LDA predicts that rhombohedral InAl2GaS6 (R3) has a unit cell dimension a of 6.142 Å, a cell length c of 16.53 Å, a ρ of 3.973 g/cm³, a mean nearest-neighbor separation of 2.383 Å, a minimum first-shell distance around Al of 2.365 Å and a longest Al bond length in the first coordination shell of 2.455 Å.
vdW-DF2 gives orthorhombic Hf2NTe (Pmm2) an average volume per atom of 19.7 A^3/atom.
r²SCAN gives hexagonal NbWS2Se2 (P-6m2) (at 1 GPa) a N(E) within ~0.2 eV of E_F of 0.433 states/eV per atom.
SCAN predicts that Si3C2Ge (P3m1) has a N(E) within ~0.2 eV of E_F of 0.160 states/eV per atom.
PET-OMat-S (machine-learned potential) predicts that trigonal Mg3Zn5O8 (P3m1) (+1.5% shear strain between [11-20] and [0001]) has an E_strain of 0.401 meV atom⁻¹ and a shear stress component of 0.676 GPa.
HSE06@PBE predicts that cubic Cs4ZnCl6 (Im-3m) (-1.5% uniaxial strain along [001]) has a theoretical E_g^dir of 5.350 eV.
PBEsol predicts that trigonal MnFe2Ni9 (P-3m1) has an average volume per atom of 10.7 A^3/atom.
MACE-MPA-0 (machine-learned potential) predicts that monoclinic HfZrTi2O8 (Pm) (+3% shear strain between [001] and [010]) has an E_strain of 2.273 meV atom⁻¹ and a shear stress component of 1.255 GPa.
PBEsol gives triclinic ScGaGeSiO7 (P1) an average volume per atom of 11.3 A^3/atom.
MACE-MPA-0 (machine-learned potential) gives α-quartz GeO2 (P3121) (+1.5% uniaxial strain along [11-20], other dimensions held) an E_strain of 0.621 meV atom⁻¹ and a uniaxial stress σ (positive in tension) of 0.931 GPa.
revPBE gives rhombohedral Na2NbNO6 (R32) a theoretical energy gap of 1.97 eV.
LDA predicts that tetragonal WMoO6 (P4mm) (at 4.5 GPa) has a lowest ω_opt(Γ) (< 0 if imaginary) of -772.0 cm-1.